We ran DFT-r2SCAN on Ta on Hf's site next to a vacancy of Hf in HfZrO4 (Pc) (polar orthorhombic phase, Hf and Zr in alternate (001) planes, charge -1) (remark: such values missed their lab check, which had only other elements) and found that its initial-state Zr 3d core-level shift ΔE_B with respect to the perfect crystal for the atom at 3.2 Å from the defect centre is -0.29 eV and its initial-state Zr 3d core-level shift ΔE_B with respect to the perfect crystal for the atom at 4.9 Å from the defect centre is -0.42 eV. When a pair made of a substitutional Y impurity at the Zr site and a substitutional Cl impurity at the O site in monoclinic zirconia (net charge 0, at the O lattice position having 3 Zr atoms 2.05 to 2.16 Å away) is calculated with DFT-r2SCAN (remark: such values missed their lab check, which had only other elements), the initial-state Zr 3d core-level shift ΔE_B with respect to the perfect crystal for the atom at 2.8 Å from the defect centre is 0.02 eV and the initial-state Zr 3d core-level shift ΔE_B with respect to the perfect crystal for the atom at 2.9 Å from the defect centre is 0.09 eV.